Simulation summary

GGA-PBEsol run on BiSb₃Se₃Te₃, neutral selenium monovacancy (next to 1 Bi and 5 Sb) in a sheet, supercell of 20 atoms finished: thickness t measured between outermost atomic centres = 7.076 Å, mean outward displacement of first-shell atoms from the defect site = -0.130 Å, maximum host-atom displacement Δr_max = 0.277 Å
GGA-PBE run on Bi₂ScSbSe₂Te₄, neutral tellurium monovacancy (next to 3 Bi, 2 Sb and 1 Sc) in a sheet, supercell of 20 atoms finished: thickness t measured between outermost atomic centres = 7.249 Å, mean outward displacement of first-shell atoms from the defect site = -0.095 Å, maximum host-atom displacement Δr_max = 0.296 Å
GGA-PBEsol run on NiTe₂, (101̄0)-oriented slab, film thickness ~10 Å (remark: doubtful) finished: thickness t measured between outermost atomic centres = 8.600 Å
GGA-PBEsol run on MoTe₂, neutral antisite tellurium on the molybdenum sublattice in a sheet, supercell of 36 atoms finished: thickness t measured between outermost atomic centres = 4.240 Å, mean outward displacement of first-shell atoms from the defect site = 0.244 Å, maximum host-atom displacement Δr_max = 0.491 Å
GGA-PBEsol run on Sb₄SSe₅, neutral antisite sulfur on the selenium sublattice (site 1 of 3) in a sheet, supercell of 20 atoms finished: thickness t measured between outermost atomic centres = 6.793 Å, mean outward displacement of first-shell atoms from the defect site = -0.056 Å, maximum host-atom displacement Δr_max = 0.098 Å
GGA-PBEsol run on NiSi₂, (111)-oriented slab, around 9 angstroms thick, outermost silicon swapped out for copper (remark: doubtful) finished: thickness t measured between outermost atomic centres = 7.298 Å
GGA-PBE run on GeP, neutral phosphorus monovacancy (site 3 of 3) in a sheet, supercell of 36 atoms finished: thickness t measured between outermost atomic centres = 5.037 Å, mean outward displacement of first-shell atoms from the defect site = -0.153 Å, maximum host-atom displacement Δr_max = 0.302 Å
GGA-PBE run on CuTe, phosphorus at the tellurium position in a sheet, doped with 25% phosphorus finished: thickness t measured between outermost atomic centres = 4.006 Å, avg. dopant–NN distance (4 neighbors) = 2.404 Å, relative change in area per atom = -6.896 %
r²SCAN run on TiPBr, neutral bromine monovacancy in a sheet, supercell of 36 atoms finished: thickness t measured between outermost atomic centres = 3.085 Å, mean outward displacement of first-shell atoms from the defect site = 0.191 Å, maximum host-atom displacement Δr_max = 0.213 Å
DFT-LDA run on Hf₃TaS₃Se₅, chlorine at the sulfur position (site 3 of 3) in a sheet, doped with 11.1% chlorine (remark: doubtful: the cells may differ in a second way, such as a distortion that only some of them made, so their differences needn't come from the stated change) finished: thickness t measured between outermost atomic centres = 3.398 Å
GGA-PBE run on CdInAlS₄, neutral sulfur monovacancy (next to 3 Cd and 1 In) in a sheet, supercell of 28 atoms finished: thickness t measured between outermost atomic centres = 9.445 Å, mean outward displacement of first-shell atoms from the defect site = -0.219 Å, maximum host-atom displacement Δr_max = 0.952 Å
GGA-PBE run on PbCdTe₂, neutral lead monovacancy in a sheet, supercell of 36 atoms finished: thickness t measured between outermost atomic centres = 5.675 Å, mean outward displacement of first-shell atoms from the defect site = -0.226 Å, maximum host-atom displacement Δr_max = 0.483 Å
r²SCAN run on CrSiTe₃, neutral antisite silicon on the chromium sublattice in a sheet, supercell of 30 atoms finished: thickness t measured between outermost atomic centres = 3.494 Å, mean outward displacement of first-shell atoms from the defect site = 0.047 Å, maximum host-atom displacement Δr_max = 0.050 Å
GGA-PBEsol run on MnNiCl₄, indium at the manganese position in a sheet, doped with 16.7% indium finished: thickness t measured between outermost atomic centres = 2.772 Å, avg. dopant–NN distance (6 neighbors) = 2.516 Å, relative change in area per atom = 0.913 %
GGA-PBEsol run on Ga₂TeSe, neutral gallium monovacancy (next to 1 Ga and 3 Te) in a sheet, supercell of 36 atoms finished: thickness t measured between outermost atomic centres = 4.949 Å, mean outward displacement of first-shell atoms from the defect site = -0.117 Å, maximum host-atom displacement Δr_max = 0.473 Å
GGA-PBE run on TiSSe, neutral selenium monovacancy in a sheet, supercell of 36 atoms finished: thickness t measured between outermost atomic centres = 3.153 Å, mean outward displacement of first-shell atoms from the defect site = 0.350 Å, maximum host-atom displacement Δr_max = 0.356 Å
r²SCAN run on ZrSn₂S₆, neutral tin monovacancy in a sheet, supercell of 27 atoms finished: thickness t measured between outermost atomic centres = 3.249 Å, mean outward displacement of first-shell atoms from the defect site = -0.336 Å, maximum host-atom displacement Δr_max = 2.044 Å
GGA-PBE run on PtSe₂, bismuth at the platinum position in a sheet, doped with 8.33% bismuth finished: thickness t measured between outermost atomic centres = 2.910 Å, avg. dopant–NN distance (6 neighbors) = 2.844 Å, relative change in area per atom = 0.954 %
GGA-PBEsol run on NbS₂, neutral sulfur monovacancy in a sheet, supercell of 36 atoms finished: thickness t measured between outermost atomic centres = 3.178 Å, mean outward displacement of first-shell atoms from the defect site = 0.232 Å, maximum host-atom displacement Δr_max = 0.540 Å
GGA-PBE run on MoSe2, Fe substituting for Mo in a sheet, 8.33% Fe finished: thickness t measured between outermost atomic centres = 3.360 Å, avg. dopant–NN distance (6 neighbors) = 2.431 Å, relative change in area per atom = -0.028 %
GGA-PBEsol run on ZrPI, neutral antisite zirconium on the iodine sublattice in a sheet, supercell of 36 atoms finished: thickness t measured between outermost atomic centres = 4.056 Å, mean outward displacement of first-shell atoms from the defect site = 0.282 Å, maximum host-atom displacement Δr_max = 0.942 Å
GGA-PBE run on GeCrTe3, V substituting for Cr in a sheet, 25% V finished: thickness t measured between outermost atomic centres = 3.468 Å, avg. dopant–NN distance (6 neighbors) = 2.805 Å, relative change in area per atom = 0.561 %
GGA-PBEsol run on GeS, Sb substituting for Ge in a sheet, 25% Sb finished: thickness t measured between outermost atomic centres = 2.509 Å, avg. dopant–NN distance (3 neighbors) = 2.663 Å, relative change in area per atom = 5.287 %
GGA-PBEsol run on HfSeTe, niobium at the hafnium position in a sheet, doped with 25% niobium finished: thickness t measured between outermost atomic centres = 3.446 Å, avg. dopant–NN distance (6 neighbors) = 2.709 Å, relative change in area per atom = -4.629 %